Calculated properties

crystal & case & functional & remark & change in transition-state energy from the clean surface, with both energies relative to the gas [eV] \\
\hline
H2* dissociation to 2 H* on TaSi2(10-12) (Si-terminated, 5.2 Cl/nm² precoverage) & A = 1.53 nm² & r2SCAN+rVV10//rev-vdW-DF2 & the same calculation in rev-vdW-DF2 missed its lab check on clean surfaces' barriers; the clean surface's value is doubtful; it binds differently on the clean surface & -0.39 \\